Calculated properties

| Compound | Space group | Case | Method | Remark | Result | experiment |
|---|---|---|---|---|---|---|
| Mg-Al-Sn compound Mg4AlSn | P4/mmm, #123 | H(i)⁰, vs. pure elements, 24 atoms/cell | MACE-MPA-0 (machine-learned potential) | - | formation energy 0.0 eV | - |
| LaPd6Sb | P4/mmm | - | MS1 | - | density of states within about 0.4 eV of the Fermi level 0.377 states/eV per atom | - |
| arsenic selenide | C2/m, #12 | W(As) (3-fold site), 1 in every 12 substituted | r2SCAN+rVV10 | - | lattice constant a 13.58 Å; lattice constant b 3.735 Å; lattice constant c 9.542 Å; mean distance from the doped site to its 3 nearest neighbours 2.536 Å; change in volume per atom -0.311 % | - |
| francium potassium silver antimonide Fr3K2AgSb2 | R-3m, #166 | - | HSE06 | - | computed widest gap near the Fermi level 1.276 eV; computed gap between filled and empty levels 1.276 eV | - |
| MgGa3 | Pm-3m | (111) surface, 11.9 Å film | BEEF-vdW | doubtful | work function 4.0 eV | - |
| Sr2Bi2O2Te3 | C2/m, #12 | (010) slab, slab thickness = 8.5 Å | HISS+SOC | - | computed smallest direct gap 1.497 eV | - |
| Ga5PSb4 | Imm2 | - | LDA | doubtful: it includes the strain energy of another functional's geometry | formation energy -0.2 eV/atom | - |
| CuCo2Te4 | I41/amd | P substituting for Te, 1 in 16 | OFR2 | doubtful: it includes the strain energy of another functional's geometry | substitution energy 0.4 eV | - |
| Ca6HfS8 | Fm-3m | neutral Ca vacancy, 30-atom cell | TASK | doubtful: the moment doesn't fit the electron count, so bands are partly filled on this k-mesh | net spin moment of the cell 1.346 μB; largest spin moment on one atom 0.124 μB | - |
| W-Ni compound W6Ni7 | R-3m, #166 | (10-11) slab, slab thickness = 8.0 Å | PBEsol | - | surface energy 3.3 J/m2 | - |
| Co-Cu-Ag-Al compound Co2CuAgAl4 | C222, #21 | - | WC | - | volume 13 Å³/atom | - |
| PdNiGeSi | Pmc21, #26 | (010) slab, slab thickness = 5.9 Å | PBEsol | - | work function 4.4 eV | - |
| tricopper silicide | P63/mmc, #194 | (0001) slab, slab thickness = 6.1 Å | HSEsol | doubtful | density of states within about 0.2 eV of the Fermi level 0.269 states/eV per atom | - |
| SrTa2O6 | P-31m | (11-20) surface, 7.9 Å film | HSE06 | - | mean distance to the nearest neighbour 1.971 Å; distance between the film's outermost nuclei 7.171 Å; shortest distance between two atoms 1.776 Å | - |
| Ag-Cu-Ni-Sn compound AgCuNiSn | R-3m, #166 | V(Sn)⁰ (next to 2 Cu and 6 Ni), calculated in a cell of 32 atoms | HSEsol | - | density of states within about 0.4 eV of the Fermi level 0.291 states/eV per atom | - |
| sodium palladium selenide Na2PdSe2 | Cmc21, #36 | (100) slab, slab thickness = 7.4 Å | HISS | - | ionization energy 4.1 eV | - |
| tin monosulfide | Cmc21, #36 | two-dimensional (2D) nanosheet, 3 layers thick | HSE06 | - | ionization energy 4.9 eV | SnS (Pnma): ionisation energy = 4.71 eV (single crystal, 300 K, XPS) |
| CoNi3Si4 | R3 | neutral Si-on-Ni antisite, 32-atom cell, from the pure elements | GAM | doubtful: it includes the strain energy of another functional's geometry | formation energy 3.1 eV | - |
| scandium cobalt arsenide Sc2CoAs | Amm2, #38 | Zn(As), 1 in every 6 substituted | PET-OMat-S (machine-learned potential) | - | substitution energy 2.3 eV | - |
| Mg-Pd-Al compound Mg5PdAl | P4/mmm, #123 | Pd(Al)⁰, calculated in a cell of 56 atoms | HSEsol | - | density of states within about 0.4 eV of the Fermi level 0.303 states/eV per atom | - |
| Cr-Rh compound Cr5Rh | P4/mmm, #123 | (110) slab, slab thickness = 8.0 Å | CHGNet 0.3.0 (machine-learned potential) | - | surface energy 2.1 J/m2 | - |
| Ru-Pt-Ga compound Ru3PtGa4 | R-3m, #166 | (10-10) slab, slab thickness = 3.7 Å | vdW-DF2 | - | density of states within about 0.2 eV of the Fermi level 0.669 states/eV per atom | - |
| Pt-Al-Sn compound Pt5AlSn | P4/mmm, #123 | H(i)⁰, vs. pure elements, 28 atoms/cell | PET-OMat-S (machine-learned potential) | - | formation energy 0.1 eV | - |
| cobalt nickel germanide CoNiGe | Pmc21, #26 | (100) slab, slab thickness = 9.4 Å | PBEsol | - | surface energy 2.1 J/m2 | - |
| In2SSeTe | Cm | sheet, 3 layers | LDA | doubtful | work function 5.3 eV | - |
| V5S4 | I4/m | Na substituting for V (7-fold site), 1 in 15 | HSE06 | doubtful: it includes the strain energy of another functional's geometry | substitution energy 1.9 eV | - |
| Ca-Y-Ag-Al compound CaYAgAl | F-43m, #216 | V(Y)⁰, vs. pure elements, 32 atoms/cell | r2SCAN-L | doubtful: it includes the strain energy of another functional's geometry | formation energy 2.3 eV | - |
| Ta-Mo-Cr compound Ta4MoCr | P4/mmm, #123 | Ta(Mo)⁰, calculated in a cell of 24 atoms | r²SCAN | - | mean outward shift of the defect site's first shell of neighbours 0.031 Å; largest shift of a host atom 0.031 Å | - |
| rock-salt gallium telluride | - | I(Te), 1 in every 16 substituted | LDA | - | density of states within about 0.4 eV of the Fermi level 0.387 states/eV per atom | - |
| ordered InP0.75Sb0.25 | P1, #1 | V(In)⁰ (site 1 of 4), calculated in a cell of 32 atoms | LDA | doubtful: the moment doesn't fit the electron count, so bands are partly filled on this k-mesh | net spin moment of the cell 0.593 μB; largest spin moment on one atom 0.233 μB | - |
| magnesium palladium arsenide MgPd2As | Cmcm, #63 | (001) slab, slab thickness = 14.4 Å | PBEsol | - | surface energy 1.5 J/m2 | - |
| TiHfCN | Pmm2, #25 | - | SCAN+rVV10 | - | density of states within about 0.4 eV of the Fermi level 0.269 states/eV per atom | - |